We ran CCSD(T)//ωB97X-D3(BJ) on the gas-phase ion-pair formation e⁻ + SeCl(NEt2) → SeCl⁻ + NEt2⁺ (rearranged) + e⁻ (remark: not checked against measurements) and found that its thermodynamic threshold (T = 0 K) is 5.07 eV.
When oxygen interstitial close to the amorphous HfO2/amorphous InGaZnO4 interface (interface 2, 0.7 Å into a-InGaZnO4, bonds to 1 Hf + 1 In + 1 O (q = +1) and to 2 Hf + 1 In (q = -2)) is calculated with HSE06 (remark: one site in one model; the glass itself may hold the carrier; the defect moves or rebonds away from this site; this method missed its lab check), the (0/-2) charge transition level above the VBM of amorphous InGaZnO4 is 2.55 eV, the trap depth below the conduction band of amorphous InGaZnO4, 0/-2 transition is 0.07 eV, the (0/-2) charge transition level above the VBM of amorphous HfO2 is 2.02 eV and the trap depth below the conduction band of amorphous HfO2, 0/-2 transition is 3.54 eV.
We ran r²SCAN on an In atom (bonded to 5 O and 1 H; to 5 O without the defect; 2.04 Å from the defect) at interstitial H (charge -1; as H on metal; nearest metals In at 1.9 Å, In at 2.0 Å, Zn at 2.8 Å, In at 2.9 Å and Zn at 3.1 Å) in amorphous In-Zn oxide (In:Zn = 1:2) (remark: not checked against measurements; a learned potential made the glass; usually not the lowest form at this charge; without the cell's charged background, about 0.2 eV higher per unit of positive charge; with the core hole its sign may differ) and found that its In 1s binding energy shift in the initial-state approximation, relative to the In mean in the pristine film is -0.43 eV and its initial-state In 1s core-level shift (CLS) from the same atom's binding energy in the pristine structure is -0.06 eV.
We ran DD-r2SCAN + one-dimensional multiphonon theory with HSE06 coupling on the Al–Ga complex (AlSi–GaSi) in elemental silicon (net magnetization 1 μB (q = -1), 0 μB (q = -2)) (remark: the pair isn't bound at some charges; from an extrapolated curve; other routes probably dominate; such values missed their lab check badly, and real capture can be far faster) and found that its σ_p(T = 300 K) for direct multiphonon capture of a hole at a defect of charge -2 is 5.8e-24 cm².
We ran HSE06 on an As interstitial (As_i) in rhombohedral lanthanum aluminium oxide (remark: a lower state may be missing; r2SCAN misplaces the host's 4f levels; the host's gap may be too narrow; this method missed its lab check) and found that its charge-state transition level (+3/+1) referenced to the VBM is 2.48 eV, its charge-state transition level (+3/+1) under the CBM is 3.00 eV, its charge-state transition level (+1/-1) referenced to the VBM is 3.97 eV and its charge-state transition level (+1/-1) under the CBM is 1.51 eV.
We ran HSEsol on Mg on Ga's site next to Mg on Ga's site in wurtzite GaN (space group P63mc) (in its lowest form at each charge) (remark: the pair may not be bound; not checked against measurements) and found that its lowest of the three principal elastic dipole components, charge -2, Fermi level pinned to the VBM (positive = lattice dilation) is 7.7 eV, its second-largest principal value of the elastic dipole tensor P_ij at q = -2 with the Fermi level at the valence band edge (positive sign for expansion) is 7.9 eV and its largest principal value of the elastic dipole tensor in charge state -2 with the Fermi level at the VBM (positive for lattice expansion) is 10.6 eV.
When the ALD surface step MoF6* + Al* → MoF5* + AlF* on Mo(321) with 5.4 nm⁻² of preadsorbed Al (surface cell area 1.11 nm²) is calculated with RPBE//rev-vdW-DF2 (remark: a lower minimum lies just before the saddle; further bonds break past the saddle), the activation barrier from reactants adsorbed at infinite separation is 0.22 eV.
When the Al–Al complex (AlSc–AlSc) in cubic scandium sesquioxide (charge +1, C1 symmetry, atom: the defect's Al with the shorter distance to its nearest O, with 5 O as neighbours) is calculated with PBEsol at r2SCAN's lattice, the highest single-atom vibrational wavenumber with all other atoms frozen is 364 cm⁻¹.